Computed values

Q: What does r2SCAN give for the (100) surface of Sc3Pt4Al7 in C2/m?
A: The surface energy per unit area is 1.59 J m-2.

Task: estimate the r2SCAN result for the Be interstitial in NbRhP in Pnma.
Answer: binding energy (BE) of one additional Be atom -2.44 eV, relaxation volume of one Be interstitial 10.6 Å^3 and change in total magnetic moment of the cell on adding one Be atom 0.00 Bohr magnetons

Q: What does r²SCAN+rVV10 give for NbAl31Sb8As24 in R3m (remark: the magnetic order is undecided)?
A: The maximum atomic magnetic moment μ_max is 1.17 Bohr magnetons, the saturation magnetisation μ_0M_s is 0.01 T and the energy by which FM order is favored over the best competing order is -2 meV per magnetic atom.

Task: estimate the r2SCAN result for CuMgInTe3 in Cm.
Answer: average volume per atom 31.5 Å³ per atom

Q: What does r2SCAN give for Ag2SiS3 in P21/c (remark: no self-trapped carrier was found)?
A: The self-trapping energy of the hole polaron is 0.00 eV.

Q: What does r2SCAN give for the manganese distannide (110) surface in I4/mcm (remark: on the second side of (110), next to Mn)?
A: The kinetic barrier to dissociative adsorption of H2 gas with the r2SCAN meta-GGA is 0.32 eV, the r2SCAN transition-state energy for H2 dissociation is 0.32 eV and the r2SCAN dissociative adsorption energy of H2 (adjacent fragments) is -0.11 eV.

Q: What does HSE06 give for PbZn3Ni36O40 in P-1?
A: The ΔEf is -1.42 eV atom⁻¹.

Task: estimate the HSE06 result for Gd12Ta3PO28 in C2/m.
Answer: calculated band gap with SOC 4.71 eV

Task: estimate the r2SCAN result for Ti2V2C3 in C2/m.
Answer: crystallographic density Dx 5.14 g/cm³, energy relative to competing phases -8 meV atom⁻¹, cohesive energy 6.74 eV atom⁻¹ and DOS(EF) 0.38 per eV per atom

Q: What does r2SCAN give for AgCu2SbTe4 in I-42m?
A: The incompressibility is 50 GPa.

Task: estimate the the study of doping limits (r²SCAN+rVV10, against HSE06's band edges) result for La2SnO2S3 in Pnma.
Answer: EC − EF at the n-type doping limit 0.239 eV and p-type dopability limit above the valence band edge 0.78 eV

Task: estimate the LDA result for the L10 TiGa (101) surface.
Answer: WF 4.56 eV

Task: estimate the r²SCAN+rVV10 result for TlSmS2 in R-3m.
Answer: ΔEf -1.71 eV atom⁻¹

Task: estimate the r²SCAN+rVV10 result for the CsDyZnSe3 (010) surface in Cmcm.
Answer: surface energy per unit area 0.34 J m-2

Task: estimate the r²SCANh result for Pb2SbI in R-3m.
Answer: calculated band gap 0.40 eV

Q: What does r²SCAN+rVV10 give for Sm3BiO6 in R-3?
A: The crystallographic density Dx is 7.61 g/cm³ and the energy relative to competing phases is 54 meV atom⁻¹.

Task: estimate the DD-r²SCANH with spin-orbit coupling result for SnGeSe2 in Pmc21.
Answer: calculated band gap 1.15 eV

Task: estimate the RPBE result for the (10-1) surface of Tm2GaGe in P21/m (remark: on (10−1), next to Tm).
Answer: RPBE dissociative adsorption energy of CO2 (adjacent fragments) -1.87 eV

In experiments on Al4C3 (R-3m), the density is 2.95 g/cm³ (hexagonal, 298 K).
Task: estimate the r2SCAN result for rhombohedral Al4C3 in R-3m.
Answer: crystallographic density Dx 2.98 g/cm³, energy relative to competing phases -220 meV atom⁻¹ and cohesive energy 5.54 eV atom⁻¹

Q: What does HSE06 give for Cs3KEu4Mo8O32 in P1?
A: The crystallographic density Dx is 4.54 g/cm³ and the energy relative to competing phases is 9 meV atom⁻¹.

Q: What does r²SCAN+rVV10 give for the (10-11) surface of Cs6SeI4 in R-3c?
A: The surface energy per unit area is 0.21 J m-2.

Task: estimate the r2SCAN result for the (010) surface of Tb2Ir2Sn in C2/c.
Answer: WF 3.61 eV

Q: What does r2SCAN give for NbCoRu in Imma?
A: The shear modulus of elasticity is 81 GPa and the E is 218 GPa.

Task: estimate the HSE06+D3 result for SrPd7Se16O40 in P-1.
Answer: crystallographic density Dx 4.84 g/cm³

Q: What does r2SCAN give for Ti5C4O in R-3m?
A: The average volume per atom is 10.1 Å³ per atom.

Task: estimate the r²SCAN+rVV10 result for LiSiF5 in P-1.
Answer: ΔEf -3.38 eV atom⁻¹

Task: estimate the HSE06 result for triclinic CaGe2O5.
Answer: ΔEf -2.15 eV atom⁻¹

Q: What does RPBE give for the TiZnAl2 (111) surface in P4/mmm?
A: The oxygen adsorption energy calculated with the RPBE functional is -1.84 eV, the RPBE-calculated adsorption energy E_ads for CO is -1.39 eV and the E_ads(O) − E_ads(CO) (RPBE) is -0.45 eV.

Q: What does PBEsol give for interstitial Mg in Sc5S7 in C2/m (remark: sensitive to the k-mesh)?
A: The binding energy (BE) of one additional Mg atom is -0.93 eV and the insertion voltage for a single Mg atom is -0.47 V.

Q: What does r2SCAN give for the GdFe2SiC (110) surface in Cmcm?
A: The surface energy per unit area is 2.12 J m-2.

Task: estimate the r2SCAN result for CuIn2AsS2 in I-4m2.
Answer: ΔEf -0.52 eV atom⁻¹

Task: estimate the r2SCAN result for RbAg3Al2 in Cmcm.
Answer: average volume per atom 23.0 Å³ per atom